According to r²SCAN, a Zn atom (neighbours O at 1.99, 2.08, 2.14 and 2.21 Å; H at 1.72 Å; nearest metal In at 3.05 Å; 1.72 Å from the defect) at an O vacancy holding one H (charge -1; as H on metal; the missing O was bonded to 2 Ga and 1 Zn; nearest metals Ga at 1.9 Å, Zn at 2.1 Å, Ga at 2.7 Å, Ga at 3.1 Å and Zn at 3.4 Å) in non-crystalline InGaZnO₄ (remark: not checked against measurements; a learned potential made the glass; it may ionize in a larger cell; metals trap two of the electrons, and in HSE06 such forms are almost never as stable as charge +1; without the cell's charged background, about 0.2 eV higher per unit of positive charge; with the core hole its sign may differ) has a Zn 1s XPS binding energy shift (initial-state approximation) referenced to the mean of all Zn sites in the defect-free film of 0.25 eV and a Zn 1s binding energy shift without final-state effects, relative to the same atom in the absence of the defect of 0.67 eV.